Simulation summary

BaFeRuO6 (P312) by r2SCAN+U => mean Ba Bader volume 25.5 Å³, mean Fe Bader volume 7.5 Å³, mean Ru Bader volume 9.2 Å³, mean O Bader volume 14.9 Å³
K3Tl(IO3)6 (P-1) by DFT (r2SCAN) => mean K Bader volume 19.6 Å³, mean Tl Bader volume 15.8 Å³, mean I Bader volume 16.5 Å³, mean O Bader volume 16.6 Å³
Pb3Zr2TiO9 (Cm) by DFT (r2SCAN) => mean Pb Bader volume 21.1 Å³, mean Zr Bader volume 10.0 Å³, mean Ti Bader volume 7.3 Å³, mean O Bader volume 13.5 Å³
SiTe2 (Ibam) by r2SCAN+rVV10 => mean Si Bader volume 15.6 Å³, mean Te Bader volume 44.1 Å³